crystalline MoWC<sub>2</sub>/a-Al<sub>2</sub>O<sub>3</sub> interface, with 2 O/nm² at the interface by r²SCAN (remark: a learned potential made the glass; this method failed its lab check) → effective work function 4.858 eV
crystalline Ru<sub>3</sub>Cd/a-ZrO<sub>2</sub> interface by r²SCAN (remark: a learned potential made the glass; this method failed its lab check) → effective work function 4.434 eV
crystalline TaZrN<sub>2</sub>/a-ZrO<sub>2</sub> interface, with 2 O/nm² at the interface by r²SCAN (remark: a learned potential made the glass; this method failed its lab check) → effective work function 3.704 eV
Ag<sub>3</sub>Rh/a-ZrO<sub>2</sub> interface by r²SCAN (remark: a learned potential made the glass; this method failed a lab check: effective work function on HfO₂) → effective work function 4.176 eV
Cd<sub>3</sub>Os/a-SiO<sub>2</sub> interface by r²SCAN (remark: a learned potential made the glass) → effective work function 3.762 eV, work function of the parted electrode 3.870 eV, unrelaxed work of separation 0.205 J/m²